Computed values

Crystal; Functional; Shortest distance to an Al atom at the most stable adsorption site [Å]; Adatom height at the lowest-energy site, relative to the outermost atom of the clean surface [Å]; Magnitude of the Hirshfeld atomic spin population N↑ − N↓ of the adatom at the minimum-energy site [Bohr magnetons]; Energy in the hcp hollow less that in the fcc hollow [eV]
a single Cu adatom on Al(111) under 1.5% of biaxial compression; r²SCAN+rVV10; 2.38; 1.68; 0.00; -0.005